Q: What does rVV10 give for vanadium replacing molybdenum in 3R-moly disulfide [#160] (1 in 12)?
A: The calculated widest band gap in the vicinity of the Fermi level is 0.703 eV and the calculated E_gap (HOMO-LUMO) is 0.000 eV.

Q: What does SOGGA give for gold replacing platinum (AuPt) (site 3 of 3) in yttrium tantalum platinum germanide (Y2TaPt4Ge3) [#21] (1 in 12) (remark: doubtful: it includes the strain energy of another functional's geometry)?
A: The substitution energy is 1.30 eV.

Task: estimate the PBEsol result for the (1 0 0) facet of scandium tin oxide (Sc2SnO2) [#139] (5.3 Å film).
Answer: mean density of states in a window of roughly ±0.2 eV centred on EF 0.407 states/eV per atom

Task: estimate the vdW-DF3-opt1 result for YSc4AlN6 [Pm].
Answer: calculated E_gap (HOMO-LUMO) 0.193 eV

Task: estimate the PET-OMat-S+D3(BJ) (machine-learned potential) result for antimony replacing sulfur (SbS) (site 1 of 6) in BiAs3S6 [#11] (1 in 24).
Answer: substitution energy 0.92 eV

Task: estimate the MS0 result for vanadium chromium germanide (V3Cr3Ge2) [#155].
Answer: calculated energy band gap 0.00 eV

Q: What does HSE06 give for gallium aluminum antimonide (Ga5Al2Sb7) [#1]?
A: The calculated widest band gap in the vicinity of the Fermi level is 1.172 eV and the calculated E_gap (HOMO-LUMO) is 1.172 eV.

Task: estimate the LDA result for the Ag-Zn-Ga compound AgZnGa [#107].
Answer: mean density of states in a window of roughly ±0.4 eV centred on EF 0.238 states/eV per atom

Q: What does r2SCAN give for the (1 1 0) facet of La-Rh-Au compound La2Rh2Au [#65] (7.6 Å film)?
A: The mean density of states in a window of roughly ±0.2 eV centred on EF is 0.550 states/eV per atom.

Task: estimate the PBEsol result for Au substituting for Hg (site 1 of 2) in MgCd2Hg2Te5 [Cm] (1 in 6).
Answer: substitution energy 0.80 eV

Q: What does PBEsol give for the (0 0 1) facet of filled β-Mn-type Mo3Pd2N (5.1 Å film)?
A: The work function is 4.51 eV.

Q: What does MACE-MPA-0+D3(BJ) (machine-learned potential) give for Rb2InGaAs2O [#8]?
A: The Hill-averaged shear modulus GH is 17.42 GPa, the E_VRH is 44.57 GPa, the maximum phonon frequency at Γ (simulation cell) is 586.4 cm^-1, the mixing energy relative to Rb2In2As2O and Rb2Ga2As2O in the C2/m structure is -0.858 meV per atom, the Poisson's ratio (Voigt–Reuss–Hill average) is 0.280 and the longitudinal sound speed in the polycrystalline material is 3.413 km s⁻¹.

Q: What does PBEsol+SOC give for a (0001)-oriented slab of ruthenium iridium oxide (Ru2IrO6) (about 8 Å thick ({111} on the underlying cubic axes), with Se for the outermost O)?
A: The calculated energy band gap is 0.00 eV.

Task: estimate the HSE06 result for the (11-20) facet of gold antimonide (Au2Sb) [#194] (8.3 Å film) (remark: doubtful: it includes the strain energy of another functional's geometry).
Answer: specific surface energy 0.75 J m⁻²

Task: estimate the HSEsol result for a sheet of Li2PdBr6 [P-31m] (4 layers).
Answer: calculated energy band gap 2.16 eV

Q: What does PBEsol give for sulfur replacing nitrogen (S_N) (site 3 of 7) in V2W6CN7 [#156] (4.76% S)?
A: The mean density of states in a window of roughly ±0.4 eV centred on EF is 0.419 states/eV per atom.